DFT results

Q: What does r²SCAN give for Ta₂Ni₃Si Laves phase?
A: The maximum atomic magnetic moment μ_max is 0.57 Bohr magnetons, the μ_0M_s is 0.44 T, the abs(P(E_F)) is 5 % and the energy change from FM to the most stable non-FM ordering is 27.8 meV per magnetic atom.